DFT results

Within r2SCAN, the Si$_{\mathrm{La}}$-H$_{\mathrm{i}}$ complex in A-type La$_2$O$_3$ (charge +2, C1 but nearly Cs symmetry) (remark: may depend on the cell's size and k-points) is found to have a length of the defect's H-O bond of 0.975 angstrom, a d(H···O) from the defect H to the closest acceptor it faces of 2.095 angstrom, an average Si–O bond length over 4 bonds to the defect Si of 1.653 angstrom and a total spin magnetic moment of 0 Bohr magnetons.
Mg on Al's site next to interstitial H in rhombohedral LaAlO3 (space group R-3c) (charge 0, C1 symmetry) was studied in PBEsol at r2SCAN's lattice (remark: may depend on the cell's size and k-points), where its length of the defect's H-O bond equals 1.014 angstrom, its d(H···O) from the defect H to the closest acceptor it faces equals 1.635 angstrom and its length of the defect's Mg-H bond equals 1.892 angstrom.
Within RPBE at r2SCAN's lattice, the V$_{\mathrm{Ge}}$-H$_{\mathrm{i}}$ complex in tetragonal GeO$_2$ (charge -3, Cs symmetry) is found to have a length of the defect's H-O bond of 0.994 angstrom and a d(H···O) from the defect H to the closest acceptor it faces of 1.988 angstrom.